Simulation summary

monoclinic Cu₃AsSSe₃ in Cm, No. 8 | DFT (PBEsol) | DOS within ~0.2 eV of EF: 0.307 states/eV per atom
monoclinic AgInSn in C2/m, No. 12, -1% uniaxial deformation along [001] | mBEEF | DOS within ~0.2 eV of EF: 0.442 states/eV per atom
rhombohedral Na₂Hg₂CaBi₂ in R3̄m, No. 166, -2% equibiaxial strain in (0001) | TM | DOS within ~0.2 eV of EF: 0.397 states/eV per atom
tetragonal YTiPt₆ in P4/mmm, No. 123 | r²SCAN+SOC | DOS within ~0.2 eV of EF: 0.497 states/eV per atom
tetragonal SnTe₃ in P4/nmm, No. 129, initial space group P4/nmm | DFT (LDA) | DOS within ~0.2 eV of EF: 0.459 states/eV per atom
RuNi2Pt2Pd in P4/mmm, -2% biaxial strain in the (001) plane | SCAN+rVV10 | DOS within ~0.2 eV of EF: 1.099 states/eV per atom | spin polarisation near the Fermi level: -44.89 % | maximum spin magnetic moment on a single atom: 0.907 Bohr magnetons
trigonal Hf₅TaVC₃ in P3m1, No. 156 | r²SCAN+rVV10 | DOS within ~0.2 eV of EF: 0.390 states/eV per atom | spin polarisation near the Fermi level: 16.57 % | maximum spin magnetic moment on a single atom: 2.066 Bohr magnetons
orthorhombic CsRbAuBr₄ in Pmmm, No. 47 | DFT (r2SCAN) | DOS within ~0.2 eV of EF: 0.453 states/eV per atom
tetragonal HfTi₅Sn₄ in P4/m, No. 83 | DFT (LDA) | DOS within ~0.2 eV of EF: 0.987 states/eV per atom
rhombohedral NbReS₄ in R3m, No. 160 | rev-vdW-DF2 | DOS within ~0.2 eV of EF: 0.677 states/eV per atom
rhombohedral MoAlO₂ in R3̄m, No. 166, at a pressure of 12 GPa | DFT (PBEsol) | DOS within ~0.2 eV of EF: 0.233 states/eV per atom | average band velocity magnitude at EF: 7.019 10⁵ m/s
Mn3N in P-6m2 | HLE17 | DOS within ~0.2 eV of EF: 0.827 states/eV per atom | average band velocity magnitude at EF: 2.782 10⁵ m/s